Simulation summary

At the r2SCAN+U level, tetragonal Rb₂VCl₆ [I4/mmm] (remark: the magnetic order is undecided) shows a largest atomic moment of 0.97 μB, a magnetisation of 0.05 T and a lead of parallel spins over the best other order of 0.0 meV per magnetic atom.
At the r²SCAN level, tetragonal Cr₂NiBe₂ [I4/mmm] shows a largest atomic moment of 2.89 μB, a magnetisation of 0.00 T, a size of the spin polarisation at Fermi level of 0.0 % and a lead of parallel spins over the best other order of -412 meV per magnetic atom.
At the r2SCAN+rVV10 level, orthorhombic AgClF [Pmmn] shows a largest atomic moment of 0.46 μB, a magnetisation of 0.00 T and a lead of parallel spins over the best other order of -3.4 meV per magnetic atom.
According to r²SCAN, rhombohedral Zn₂Ni₃GaO₈ [R3m] has a largest atomic moment of 0.86 μB, a magnetisation of 0.25 T, a size of the spin polarisation at Fermi level of 100 % and a lead of parallel spins over the best other order of 7 meV per magnetic atom.
According to PBEsol, orthorhombic U₃Rh₄Ge₄ [Immm] has a largest atomic moment of 1.76 μB, a magnetisation of 0.00 T, a size of the spin polarisation at Fermi level of 0.0 % and a lead of parallel spins over the best other order of -5 meV per magnetic atom.
At the r²SCAN level, rhombohedral Mg₂ScRuO₆ [R3] shows a largest atomic moment of 1.57 μB, a magnetisation of 0.00 T and a lead of parallel spins over the best other order of -10.9 meV per magnetic atom.
According to r²SCAN, hexagonal SrNi [P6₃/mmc] has a largest atomic moment of 0.47 μB, a magnetisation of 0.01 T, a size of the spin polarisation at Fermi level of 4 % and a lead of parallel spins over the best other order of -11 meV per magnetic atom.
According to r2SCAN+rVV10, monoclinic Mn₂(NH₃)S₂ [P2₁/m] has a largest atomic moment of 3.95 μB and a magnetisation of 0.00 T.
At the r²SCAN level, hexagonal WCoB [P-62m] shows a largest atomic moment of 0.86 μB, a magnetisation of 0.00 T, a size of the spin polarisation at Fermi level of 0.0 % and a lead of parallel spins over the best other order of -9 meV per magnetic atom.
At the r²SCAN level, tetragonal MnRhZn [P4/mmm] shows a largest atomic moment of 3.93 μB, a magnetisation of 0.00 T, a size of the spin polarisation at Fermi level of 0.0 % and a lead of parallel spins over the best other order of -13 meV per magnetic atom.
According to r²SCAN, GdLuSc2Al4 [Pmmm] has a largest atomic moment of 7.27 μB, a magnetisation of 0.50 T, a size of the spin polarisation at Fermi level of 13 % and a lead of parallel spins over the best other order of 13 meV per magnetic atom.
At the r²SCAN level, CsTiBr3 [P63/mmc] shows a largest atomic moment of 1.48 μB, a magnetisation of 0.00 T and a lead of parallel spins over the best other order of -129 meV per magnetic atom.